amorphous SiO2 with 4.1 OH per nm², Si atom (in C3H9OSi; bonded to O and 2 C, and to O of the surface) of the adsorbed product of the step O-H* + SiMe3(OMe) → O-SiMe2(OMe)* + CH4, coverage 0.69 per nm²
functional: HSE06 ΔSCF on r2SCAN+rVV10 geometries
remark: not checked against measurements; one small patch, and a learned potential made the glass; the surface is metastable, as it has a lower form; the product may have lower forms
core-level Si 2p3/2 binding-energy shift (relative to Si bonded to O and 3 C in gaseous SiMe3(OMe)): 1.06 eV

the gas-phase ligand exchange RuF5 + SiH2Cl2 → RuClF4 + SiH2ClF
functional: PBE0-D3(BJ)//ωB97X-D3(BJ)
remark: not checked against measurements
activation enthalpy at 298 K (from separated reactants, quartet path): -53.0 kJ/mol

the aqueous conversion of [HfF(OH)(H2O)5]²⁺ (distorted pentagonal bipyramidal, singlet) to [HfF(OH)(H2O)6]²⁺ (dodecahedral, singlet), balanced by liquid water
functional: ωB97M-V/SMD//B3LYP-D4 with no outer waters
remark: not checked against measurements
standard Gibbs energy change at 25 °C: 4.6 kJ/mol

amorphous InGaZnO4 of low density (5.53 g/cm³), O atom (neighbours In at 2.07 Å (which has 4 O), In at 2.13 Å (5 O), In at 2.13 Å (5 O); 2.58 Å from the defect) at an O vacancy holding one H (charge 0; as H on metal; the missing O was bonded to 3 In and 1 Ga; nearest metals In at 1.9 Å, Zn at 2.1 Å, In at 2.3 Å, Ga at 3.0 Å and Ga at 3.5 Å)
functional: HSE06 on r2SCAN geometries
remark: a learned potential made the glass; this form is never the stable one in HSE06
net s spin on the atom (in its PAW sphere): 0.012 electrons
net p spin on the atom (in its PAW sphere): 0.051 electrons

decomposition of adsorbed CH2C(CH2)CO to adsorbed CH2CCH2 and adsorbed CO on the Ru(10-11) surface
functional: rev-vdW-DF2
remark: not checked against measurements
reaction energy (each species adsorbed separately): -0.64 eV

fcc Rh Σ11 (113)[1-10] symmetric tilt grain boundary containing F solute, area per solute atom of 0.84 nm²
functional: PBEsol
remark: the same calculation in r2SCAN missed its lab check
segregation energy from a substitutional site in bulk Rh (negative if bound) (most stable site): -0.80 eV

ligand-exchange pathway from Co(CH2CHCH2)(CO)3 + AlH3 to CoH(CO)3 + AlH2(CH2CHCH2) in the gas phase
functional: ωB97M-V//ωB97X-D3(BJ)
remark: not checked against measurements; the saddle lies below the separated products
activation enthalpy at 298 K (from separated reactants, singlet path): 39.9 kJ/mol

bare Cu(111), surface Cu atom (bonded to 9 Cu, and to Si of the adsorbate; level with the adsorbate-free surface's top heavy atom; Cu-Cu 2.47 to 2.55 Å, Cu-adsorbate Si 2.74 Å) beside the adsorbed product of the step SiMe3* → SiMe2* + Me* (earlier: SiMe3(NMe2) dissociates at its bond to NMe2), coverage 1.14 per nm²
functional: PBEsol ΔSCF on r2SCAN+rVV10 geometries
remark: its lab check passed, but had no case like this; the product may have lower forms
core-level Cu 2p3/2 binding energy (from the Fermi level, calibrated to one measured line): 932.63 eV
core-level Cu 2p3/2 binding-energy shift (relative to the substrate's own line): -0.19 eV

wurtzite GaN doped with 33.3% In on the cation sites, 0 GPa, one Ga32In16N48 quasirandom supercell, spatially uniform +P to −P switching through P6_3/mmc
functional: r2SCAN+rVV10
remark: this method missed its lab check; real films switch at far lower fields
intrinsic coercive field from the path's steepest slope (forward): 35.8 MV/cm
intrinsic coercive field from the path's steepest slope (backward): 36.2 MV/cm

amorphous Ga-Zn oxide (Ga:Zn = 1:1), O atom (neighbours Ga at 1.86 Å (which has 5 O), Ga at 1.94 Å (5 O), Zn at 1.99 Å (5 O), Zn at 2.16 Å (5 O); 2.51 Å from the defect) at interstitial H (charge 0; as H on metal; nearest metals Zn at 1.7 Å, Zn at 2.4 Å, Ga at 2.6 Å, Zn at 2.9 Å and Ga at 3.0 Å)
functional: r2SCAN
remark: a learned potential made the glass; this form is never the stable one in HSE06
net s spin on the atom (in its PAW sphere): 0.004 electrons
net p spin on the atom (in its PAW sphere): 0.084 electrons

bare Co(0001) surface, reaction MoCl5 → MoCl4* + Cl* at a full inhibitor layer of 3-hexyne (bound by hexyne → C6H9* + ½ H2; 3.4 per nm²), 1.47 nm² slab cell, gas phase at 10 Pa
functional: transition-state theory on r2SCAN+rVV10
remark: not checked against measurements; a product has no bond to the surface, and might desorb; each molecule is taken to wait as the bound ion; from a constrained structure, not a true saddle; with estimated vibrations
log10 of the reverse rate constant in s⁻¹ (400 °C): 9.2

decomposition of adsorbed COOH to adsorbed CO and adsorbed OH on the Mo(111) surface
functional: RPBE//rev-vdW-DF2
activation barrier from the adsorbed reactant: 0.16 eV

an adatom of Co on free-standing monolayer 2H-WSe2
functional: dielectric-dependent range-separated hybrid r2SCAN
remark: a charge is only barely stable
most stable charge with Fermi level in mid gap: 1 e
highest stable charge: 1 e
lowest stable charge: -1 e

4H-SiC [P63mc], Zn_C, substitutional site 2b, coordination number 4 with Si ligands, mean bond length at the site 1.88 Å
functional: DD-RSH-CAM
remark: a further charge may be stable
highest stable charge: 4 e
lowest stable charge: -2 e

fluorinated α-Al2O3(0001) with 10.2 F/nm², reaction Al(NH3)* + NH3(g) → Al(NH3)2* at a top Al atom (originally bonded to 3 F and 3 O), rebuilt surface structure, A_cell = 1.37 nm²
functional: rev-vdW-DF2//r2SCAN+rVV10
remark: not checked against measurements; a state may be metastable; the starting site has a lower form; the surface has many rebuilt forms, and lower ones may exist
reaction energy of the ligand's uptake: -0.96 eV

rock-salt LaTe [Fm-3m], r2SCAN structure
functional: LAK
remark: without dispersion, so weakly bound layers or chains may lie too far apart
product ρλ of resistivity and mean free path (constant mean free path): 14.0 ×10⁻¹⁶ Ω m²

Al3Hf (amorphous), liquid-quenched
functional: r2SCAN on PBEsol geometries
remark: a learned potential made the glass
rough share of the projected density of states at the Fermi level (on Al): 26 %
rough share of the projected density of states at the Fermi level (on Hf): 74 %

gas-phase reaction TaF3 → TaF2 + F
functional: PBE0-D3(BJ)
Ta-F distance to the leaving ligand in the reactant: 1.828 Å
total Wiberg-Mayer bond order to the leaving ligand: 0.94
relaxed force constant of the bond that breaks: 520 N/m
Bader charge on the leaving ligand in the reactant: -0.68 e
electronic dissociation energy to unrelaxed fragments: 656 kJ/mol

neutral Cu atom interacting with a neutral La atom in vacuum, lowest state found, impact parameter b = 0, vs. Ecm
functional: scalar-relativistic PBE0
remark: not checked against measurements
distance of closest approach (at 1000 eV): 0.641 Å
distance of closest approach (at 3000 eV): 0.459 Å

monolayer GeS in the SnS structure, in a form with the polar displacement along the diagonal, on its own relaxed lattice
functional: r2SCAN
remark: not checked against measurements
energy relative to the polar form: 196.44 meV per 4-atom cell

C2H5O2⁻(aq), singlet, protonated at alcohol O; ligand, in any protonation state: ethylene glycol
functional: ωB97M-V/SMD//B3LYP-D4 with 12 explicit outer waters
mean total intrinsic atomic orbital charge on the outer waters: -0.48 e

Si(111), with one H on each top Si atom, then modified (added H: 3.5 per nm²), recoil ejection of SiH2 from the surface, kick along the outward normal to the group SiH2 as a whole, which has 2 Si-Si bonds to the surface and whose Si lies 0.94 Å below the highest atom, 1.15 nm² cell at 0 K
functional: HSE06 on r2SCAN geometries
remark: the same calculation in r2SCAN missed its lab check on differences between elements' cohesive energies
frozen-atom removal energy (to take neutral SiH2 far away with every atom frozen): 4.93 eV

m-HfO2, F_O-Si_Hf pair, charge -1, on the O site with 4 Hf at 2.14 to 2.25 Å, atom: Hf with 6 O at 2.00 to 2.20 Å and 1 F at 2.17 Å, 2.2 Å from the defect
functional: r2SCAN
Bader charge of Hf (ground state): 2.65 e
change in the Bader charge of Hf (from the perfect crystal): 0.00 e

amorphous In-Ga-Zn oxide (In:Ga:Zn = 4:2:3), Zn atom (bonded to 4 O; 3.49 Å from the defect) at interstitial H (charge +1; as a hydroxyl; nearest metals Ga at 2.4 Å, In at 2.7 Å, Ga at 2.8 Å, In at 2.8 Å and In at 2.8 Å)
functional: r2SCAN
remark: not checked against measurements; a learned potential made the glass; without the cell's charged background, about 0.2 eV higher per unit of positive charge; with the core hole its sign may differ
initial-state Zn 1s binding-energy shift (relative to its element's mean in the defect-free film): -0.25 eV
initial-state Zn 1s binding-energy shift (relative to the same atom without the defect): 0.12 eV

the gas-phase dissociative electron attachment e⁻ + TaH4 → TaH3 + H⁻
functional: CCSD(T)//ωB97X-D3(BJ)
remark: not checked against measurements
thermochemical threshold energy at 0 K: 2.28 eV

Ta adatom on free-standing 1L 1H-MoS2 with one top-face S atom exchanged for O, adsorbed from above, 81-atom sheet supercell
functional: HSE06+rVV10 on r2SCAN+rVV10 geometries
highest filled level relative to the vacuum (on the atom's side): -4.91 eV
lowest empty level relative to the vacuum (on the atom's side): -4.16 eV

cubic SrTiO3 [Pm-3m], Pb on Sr's site
functional: r2SCAN with HSE06 band edges
remark: a further charge may be stable
only stable charge: 0.00 e

gaseous GaPh3
functional: PBE0-D3(BJ)
dipole moment: 0.01 D
HOMO energy: -7.22 eV
theoretical HOMO-LUMO gap: 5.64 eV
zero-point energy: 715.1 kJ/mol
standard entropy at 298 K: 535 J/(mol K)
harmonic wavenumber of the strongest infrared band: 1120 cm-1

the gas-phase reaction SnCl2 + HF → SnFCl + HCl
functional: transition-state theory on ωB97M-V//PBE0-D3(BJ)
remark: not checked against measurements; the saddle lies below the separated products; the reactants first form a complex; the barrier from the reactants' complex may be much higher
log10 of the rate per molecule in s⁻¹ under 100 Pa of the co-reactant (200 °C): 3.8
log10 of the rate per molecule in s⁻¹ under 100 Pa of the co-reactant (300 °C): 3.7
log10 of the rate per molecule in s⁻¹ under 100 Pa of the co-reactant (400 °C): 3.6

2H-MoS2 [P63/mmc], C on S's site next to interstitial H, 2H polytype, at the measured lattice, charge -1, atom: S with 3 Mo at 2.40 Å and 1 C at 2.75 Å, 2.8 Å from the defect
functional: r2SCAN ΔSCF
remark: such values missed their lab check, which had only other elements
core-level S 2p binding-energy shift (relative to the perfect crystal): -0.53 eV
initial-state part of the S 2p shift (relative to the perfect crystal): -0.54 eV
final-state (screening) part of the S 2p shift (relative to the perfect crystal): 0.01 eV

gas-phase ion-pair formation e⁻ + LaCl2(NMe2) → LaCl2⁺ + NMe2⁻ + e⁻
functional: ωB97M-V//ωB97X-D3(BJ)
remark: not checked against measurements
thermochemical threshold energy at 0 K: 9.17 eV

Σ25 (710)[001] symmetric tilt grain boundary in rock-salt TiN
functional: PBEsol
remark: not checked against measurements
grain boundary energy: 2.111 J/m²